DFT results

HISS gives the (100) facet of ZrMnGe₂ in P4/nmm, no. 129 (slab thickness = 11.2 Å) a density of electronic states g(E) within roughly 0.2 eV on either side of the Fermi level of 0.307 states/eV per atom and a largest on-site spin moment of 4.256 μ_B.
PBEsol gives a (110) thin film of CuAu₅Sn₄ (ca. 12 Å thick, outermost tin exchanged for silver) a density of electronic states g(E) within roughly 0.2 eV on either side of the Fermi level of 0.407 states/eV per atom.
r2SCAN predicts that eta-AuSn₄ in Ccce, no. 68 has a density of electronic states g(E) within roughly 0.2 eV on either side of the Fermi level of 0.400 states/eV per atom.
r2SCAN predicts that the (11-20) facet of Co₃AgCu₃ in R3m, no. 160 (slab thickness = 5.1 Å) has a density of electronic states g(E) within roughly 0.2 eV on either side of the Fermi level of 0.543 states/eV per atom, a spin polarization around the Fermi energy of -44.43 % and a largest on-site spin moment of 2.115 μ_B.